Calculated properties

| compound | symmetry | system | method | remark | result |
|---|---|---|---|---|---|
| Co2Pt | I41/amd | (001) surface, 11.0 Å film | N12 | - | electronic density of states near the Fermi level (within about 0.2 eV) 1.389 states/eV per atom; largest local magnetic moment (spin contribution) 1.816 μB |
| TiPdSi (10-10) | P-62m | 9.2 Å film | MS-B86bl | doubtful: it includes the strain energy of another functional's geometry | surface energy 2.12 J/m2 |
| CsMg₃CdAs₃ | Pmm2 | Mg_Cd×, 32-atom cell, from the pure elements | r2SCAN | - | defect formation energy -0.88 eV |
| Co₇Al₁₂ | P-1 | Ge_Al (site 4 of 6), 1 in 24 | PET-OMat-S (machine-learned potential) | - | substitutional energy 0.22 eV |
| CoI3 | C2/m | sheet, 1 layer | revTPSS | - | CBM depth below vacuum 4.53 eV |
| Ca₂RuAgO₆ | R3 | V_Ag×, 40-atom cell, from the pure elements | MS1 | doubtful: it includes the strain energy of another functional's geometry | defect formation energy 1.22 eV |
| CrAlF₆ | R-3 | - | PBEsol+SOC | doubtful | reciprocal of the direction-averaged inverse hole effective mass 5.325 m_0 |
| Sc₂RuCo (1 1 0) | Fm-3m | 8.8 Å film | AM05 | - | electron work function 3.42 eV |
| In5P3As2 | R-3m | - | BEEF-vdW | doubtful: it includes the strain energy of another functional's geometry | E_f 0.03 eV atom⁻¹ |
| ZrS | P4/nmm | (100) surface, 16.1 Å film | HSE03 | - | electronic density of states near the Fermi level (within about 0.2 eV) 0.434 states/eV per atom |
| Ta₄ZnGaC₂ | P-6m2 | - | r²SCAN+SOC | - | electronic density of states near the Fermi level (within about 0.2 eV) 0.349 states/eV per atom |
| Sb₂AsS₂ | C2/m | In_Sb (3-fold site), 1 in 12 | LDA | doubtful: it includes the strain energy of another functional's geometry | substitutional energy 0.39 eV |